Calculated properties

Calculations on KBH₄ (P4₂/nmc, tetragonal) with DFT-HSE06 yield a computed E_gap of 7.4 eV.
With DFT-HSE06, we obtain for Ag₅BiS₄ (Pmmn, orthorhombic) a computed E_gap of 0.8 eV.